Calculated properties

Q: What does HSE06 give for the (Cl_O + N_O) complex in monoclinic ZrO2 (charge +1, spin 1/2, on the O site with 3 Zr at a mean 2.09 Å and the O site with 3 Zr at a mean 2.09 Å, about C1 symmetry, nucleus: Cl with 3 Zr at 2.42 to 2.63 Å and 3 O at 2.65 to 2.71 Å, part of the defect, 2.8 Å from the atom with the most spin) (remark: this charge is never the stable one; the isotropic part lacks core polarization; in a test radical the isotropic part was over 25% off the all-electron value)?
A: The ³⁵Cl HFC tensor principal component (smallest in magnitude) is -0.61 MHz, the chlorine-35 hyperfine interaction principal value of second-largest magnitude is -1.00 MHz and the largest-magnitude principal component of A(³⁵Cl) is 1.05 MHz.